First-principles data

Crystal & Symmetry & Case & Theory & Formation energy [eV] \\
\hline
BaLa₂O₆Ru & R3̄ & neutral point defect V_La, 40-atom cell, from the pure elements & r2SCAN & 5.83 \\